DFT results

Task: estimate the HSE06 result for O vacancy near the amorphous Al2O3/amorphous InGaZn4O7 interface (1.0 Å into the amorphous InGaZn4O7 from interface 1, at a site bonded to 1 Al + 2 Ga + 1 Zn) (remark: one site in one model; one charge is only metastable; the glass itself may hold the carrier; not converged with the cell's size; a lower structure may be missing; this method missed its lab check; includes rebonding).
Answer: vertical trap level ET − EV(a-InGaZn4O7) for charge +1 → +2 0.81 eV, reorganization energy in the final charge state, q = +1 → +2 2.40 eV and ΔQ between the relaxed geometries of charge states +2 and +1 17.0 amu^½ Å